Simulation summary

Within HSE06 ΔSCF on r²SCAN geometries, an O atom (of a hydroxyl; neighbours Ga at 2.02 Å (which has 5 O), Zn at 2.02 Å (5 O), Ga at 2.08 Å (5 O); H at 0.970 Å; 0.97 Å from the defect) at interstitial H (charge +1; as a hydroxyl; nearest metals Ga at 2.4 Å, Ga at 2.7 Å, Zn at 2.7 Å, Ga at 2.8 Å and Ga at 3.2 Å) in am-InGaZnO4 (remark: a learned potential made the glass; includes a lasting rearrangement of the glass; without the cell's charged background, about 0.2 eV higher per unit of positive charge) is found to have a core-level O 1s binding-energy shift (relative to its element's mean in the defect-free film) of 1.99 eV.